According to MACE-MPA-0 (machine-learned potential), tetragonal Co2FeAl (space group P4/mmm) (remark: without LO-TO splitting) has a maximum zone-center phonon frequency (no LO-TO splitting) of 307 cm-1.

According to PET-OMat-S (machine-learned potential), Fe3CoNi2 (space group Pmmm) (remark: without LO-TO splitting) has a maximum zone-center phonon frequency (no LO-TO splitting) of 286 cm-1.

According to PET-OMat-S+D3(BJ) (machine-learned potential), hexagonal In2SeS (space group P63mc) (remark: without LO-TO splitting) has a maximum zone-center phonon frequency (no LO-TO splitting) of 269 cm-1.

According to DFT (PBE), orthorhombic Ni2GeSi (space group Pmn21) (remark: without LO-TO splitting) has a maximum zone-center phonon frequency (no LO-TO splitting) of 378 cm-1.

According to PET-OMat-S (machine-learned potential), orthorhombic HfZr2N3 (space group Immm) (remark: without LO-TO splitting) has a maximum zone-center phonon frequency (no LO-TO splitting) of 486 cm-1.

At the DFT (PBE) level, Ta2NbC3 (space group I4/mmm) (remark: without LO-TO splitting) shows a maximum zone-center phonon frequency (no LO-TO splitting) of 613 cm-1.

At the PET-OMat-S (machine-learned potential) level, tetragonal Ti3NbN4 (space group I4/mmm) (remark: without LO-TO splitting) shows a maximum zone-center phonon frequency (no LO-TO splitting) of 573 cm-1.

At the SevenNet-l3i5 (machine-learned potential) level, trigonal CoPtNi (space group P3m1) (remark: without LO-TO splitting) shows a maximum zone-center phonon frequency (no LO-TO splitting) of 294 cm-1.

According to PET-MAD-S 1.6 (machine-learned potential), PdZnAl4 (space group R-3m) (remark: without LO-TO splitting) has a maximum zone-center phonon frequency (no LO-TO splitting) of 303 cm-1.

At the PET-OMAD-S (machine-learned potential) level, orthorhombic TiNb2N3 (space group Cmcm) (remark: without LO-TO splitting) shows a maximum zone-center phonon frequency (no LO-TO splitting) of 696 cm-1.

According to PET-OMAD-S (machine-learned potential), monoclinic Sc2InAl2N5 (space group C2/m) (remark: without LO-TO splitting) has a maximum zone-center phonon frequency (no LO-TO splitting) of 672 cm-1.

At the PET-OMAD-S (machine-learned potential) level, monoclinic YSc5N6 (space group C2/m) (remark: without LO-TO splitting) shows a maximum zone-center phonon frequency (no LO-TO splitting) of 647 cm-1.

At the PET-MAD-S 1.6 (machine-learned potential) level, hexagonal TiNbAlC (space group P63mc) (remark: without LO-TO splitting) shows a maximum zone-center phonon frequency (no LO-TO splitting) of 651 cm-1.

According to EAM (force field), tetragonal TiMoFe2 (space group P4/mmm) (remark: without LO-TO splitting) has a maximum zone-center phonon frequency (no LO-TO splitting) of 270 cm-1.

According to PET-MAD-S 1.6 (machine-learned potential), trigonal HfTa2C3 (space group P-3m1) (remark: without LO-TO splitting) has a maximum zone-center phonon frequency (no LO-TO splitting) of 625 cm-1.

At the DFT (PBE) level, hexagonal Tl3Cl2I (space group P-6m2) (remark: without LO-TO splitting) shows a maximum zone-center phonon frequency (no LO-TO splitting) of 148 cm-1.

At the DFT (PBE) level, hexagonal TiSiC2 (space group P63mc) (remark: without LO-TO splitting) shows a maximum zone-center phonon frequency (no LO-TO splitting) of 782 cm-1.

According to PET-OMAD-S (machine-learned potential), orthorhombic ScVB2 (space group Pmn21) (remark: without LO-TO splitting) has a maximum zone-center phonon frequency (no LO-TO splitting) of 758 cm-1.

At the DFT (PBEsol) level, monoclinic BaPbSn2S4 (space group C2/m) (remark: without LO-TO splitting) shows a maximum zone-center phonon frequency (no LO-TO splitting) of 229 cm-1.

At the SevenNet-l3i5 (machine-learned potential) level, monoclinic RuCoGeSi (space group P21) (remark: without LO-TO splitting) shows a maximum zone-center phonon frequency (no LO-TO splitting) of 380 cm-1.

At the SevenNet-0 (machine-learned potential) level, rhombohedral InCu3O2 (space group R-3m) (remark: doubtful: it relaxed to a cell whose proportions differ from the given one's by over 8%; without LO-TO splitting) shows a maximum zone-center phonon frequency (no LO-TO splitting) of 571 cm-1.

According to DFT (PBE), orthorhombic Ru3Ni (space group Cmc21) (remark: without LO-TO splitting) has a maximum zone-center phonon frequency (no LO-TO splitting) of 257 cm-1.

According to PET-OMat-S (machine-learned potential), Li2FeNiO4 (space group I-4m2) (remark: without LO-TO splitting) has a maximum zone-center phonon frequency (no LO-TO splitting) of 518 cm-1.

According to DFT (PBEsol), hexagonal AlVC2 (space group P63mc) (remark: without LO-TO splitting) has a maximum zone-center phonon frequency (no LO-TO splitting) of 844 cm-1.